DFT results

According to OFR2, MnCN₂ [P6̄m2] has a maximum spin magnetic moment on a single atom of 4.338 μB. According to hybrid DFT (HSE06), NaAgBaCrV₂O₈ [P3m1] has a maximum spin magnetic moment on a single atom of 3.113 μB. According to hybrid DFT (HSE06), Ag₂Co₂TeO₆ [C2/m] has a maximum spin magnetic moment on a single atom of 2.709 μB. At the hybrid DFT (HSE06) level, CdFeC₂O₆ [R3̄] (ferromagnetic (101̄0) planes stacked antiferromagnetically) shows a maximum spin magnetic moment on a single atom of 3.601 μB. At the hybrid DFT (HSE06) level, Cu₂ZnVS₄ [I4̄] (at the lattice parameters of Cu₂ZnSnS₄) shows a maximum spin magnetic moment on a single atom of 1.229 μB. At the hybrid DFT (HSE06) level, In2CrTeO8 [Cmmm] shows a maximum spin magnetic moment on a single atom of 2.149 μB. According to WC, BaSrFe₂O₆ [P4/mmm] (parallel spin configuration) has a maximum spin magnetic moment on a single atom of 2.658 μB. According to DFT (r2SCAN), α-TeVO₄ has a maximum spin magnetic moment on a single atom of 1.035 μB.